We ran r2SCAN+rVV10 on the reconstructed fluorinated monoclinic HfO2(-111) surface bearing F, after adsorption of 3.1 HF/nm² (1.31 nm² cell) (remark: a rebuilt layer, which a real surface needn't reach; from a provisional projection) and found that its ICOHP(F-Hf), mean for added F bonded to 2 Hf is -4.40 eV and its mean F-Hf bond order (ICOBI) for added F bonded to 2 Hf is 0.44. When gaseous BeO (name: beryllium monoxide) is calculated with binary-encounter-Bethe (BEB) theory on G0W0 levels//ωB97X-D3(BJ) (remark: not checked against measurements), the Maxwell-averaged electron ionisation rate coefficient ⟨σv⟩ at Te = 2 eV is 2e-16 m³/s, the Maxwell-averaged electron ionisation rate coefficient ⟨σv⟩ at Te = 3 eV is 1.5e-15 m³/s, the Maxwell-averaged electron ionisation rate coefficient ⟨σv⟩ at Te = 5 eV is 8.4e-15 m³/s and the Maxwell-averaged electron ionisation rate coefficient ⟨σv⟩ at Te = 10 eV is 3.7e-14 m³/s. We ran PBEsol on the band of the O-H stretch of weakly hydrogen-bonded OH bonded to Si (the 2nd highest in wavenumber of 3 such; 2 modes per cell) at the reacting site after the step O-H* + HfCp2Cl2 → O-Hf(C5H5)2Cl* + HCl on α-cristobalite SiO2(101) with 4.9 single silanols per nm² (1.6 nm² cell) (remark: not checked against measurements; the product may have lower forms; rough, from few k-points) and found that its per-cell infrared absorption intensity summed over x and y in the surface plane is 750 km/mol. When a C atom (in C4H10N; bonded to 2 H, N and C; one of 2 alike) of reacted Ta(NtBu)(NEt2)3 (split into C12H29N3Ta (on Si) and C4H10N (on Si)) on bare (100)-oriented silicon surface with asymmetric dimers in a primitive (2×2) pattern (coverage 0.42 per nm²) is calculated with HSE06 ΔSCF on r2SCAN+rVV10 geometries (remark: its lab check passed, but had no case like this; other products may be lower), the binding energy Eb of the carbon 1s level with respect to the vacuum level of the surface without adsorbates (calibrated to one measured line) is 290.43 eV. We ran RPBE//rev-vdW-DF2 on the reaction Ru(cymene)(chd)* → Ru(chd)* + cymene* on Ru(0001) precovered with 5.0 O per nm² (1.59 nm² cell, chd: 1,3-cyclohexadiene, cymene: p-cymene) (remark: DFT didn't follow the whole path; the reactant is unbound in this method, so this means little) and found that its activation barrier relative to the adsorbed reactant is 1.99 eV. When a Ga atom (with a share of the trapped electrons; neighbours O at 1.82, 1.95 and 2.02 Å; nearest metal Ga at 2.49 Å; 2.31 Å from the defect) at an O vacancy holding one H (charge -1; as H on metal; the missing O was bonded to 2 In and 2 Ga; nearest metals In at 1.9 Å, Ga at 2.1 Å, In at 2.2 Å, Ga at 2.3 Å and Ga at 3.4 Å) in indium gallium oxide (amorphous, 2 In per 1 Ga) is calculated with LAK ΔSCF on r2SCAN geometries (remark: not checked against measurements; a learned potential made the glass; it may ionize in a larger cell; metals trap two of the electrons, and in HSE06 such forms are almost never as stable as charge +1; includes a lasting rearrangement of the glass; without the cell's charged background, about 0.2 eV higher per unit of positive charge), the Ga 2p core-level binding energy shift relative to the Ga average in the defect-free film is -0.57 eV. We ran harmonic transition-state theory on RPBE//rev-vdW-DF2 on CH3CH2I* dissociating to CH2CH2I* + H* on Ir(111) at 2.5 Me-amd/nm² (1.61 nm² cell, Me-amd: N,N'-dimethylacetamidinate) and found that its log10 of the reverse reaction rate per site in s⁻¹ at unit coverages and 300 °C is 6.0 and its log10 of the reactive uptake coefficient at 300 °C, excluding site blocking by the layer is -15.5. We ran r2SCAN on an O atom (bonded to 3 Ga; 2.59 Å from the defect) at interstitial H (charge -1; as a hydroxyl; nearest metals Zn at 2.4 Å, Ga at 2.4 Å, Ga at 2.4 Å, Ga at 2.5 Å and Ga at 2.7 Å) in amorphous indium gallium zinc oxide with an atomic ratio of In:Ga:Zn = 1:4:1 (remark: such values missed their lab check; a learned potential made the glass; metals trap two of the electrons, and in HSE06 such forms are almost never as stable as charge +1; includes a lasting rearrangement of the glass) and found that its electric quadrupole coupling constant C_Q of the O-17 nucleus is 6.86 MHz and its EFG asymmetry parameter η is 0.47.